[GGA-PBEsol] Ti5In4Al in No. 123: resistivity times mean free path = 12.5 10⁻¹⁶ Ω m², resistivity times mean free path, along the best axis = 9.3 10⁻¹⁶ Ω m², resistivity times mean free path, along the worst axis = 41.5 10⁻¹⁶ Ω m², spin polarisation of the current, negative for the minority spin = 0.00 %
[r²SCAN] TiTa4 in C2/m: resistivity times mean free path = 6.0 10⁻¹⁶ Ω m², resistivity times mean free path, along the best axis = 5.4 10⁻¹⁶ Ω m², resistivity times mean free path, along the worst axis = 6.5 10⁻¹⁶ Ω m², spin polarisation of the current, negative for the minority spin = 0.00 %